We ran the study of a defect (r²SCAN, against HSE06's band edges) on an antimony substitutional on silicon (Sb_{Si}) in wadsleyite (Mg₂SiO₄) [Imma, No. 74] and found that its defect's formation energy in mid-gap, under the growth that favours it is 2.03 eV.
We ran the study of a defect (r²SCAN, against HSE06's band edges) on interstitial Cl in Zn2TiO4 [Imma] and found that its defect's formation energy in mid-gap, under the growth that favours it is 5.12 eV and its interstitial's formation energy in mid-gap, from its element is 3.92 eV.